Compound & Space group & System & Functional & Remark & Result \\
\hline
matlockite-type BaFCl & P4/nmm & [001]–[110] shear strain: +3.6% & r²SCAN & without LO-TO splitting & highest zone-center phonon frequency 285 cm⁻¹ \\
BaCaCd2Ag2 & P-3m1 & on the lattice of BaCaAu2Ag2 & HSE & - & density of states within about 0.2 eV of the Fermi level 0.522 states/eV per atom \\
triclinic C$_{4}$F$_{12}$P$_{2}$ & P$\bar{1}$ & - & HSE06+D3(BJ) & doubtful & hole mass (harmonic mean over directions) 3.014 m_e \\
tetragonal CuInSn & P4$_{2}$/mmc & - & mBEEF & - & density of states within about 0.4 eV of the Fermi level 0.320 states/eV per atom \\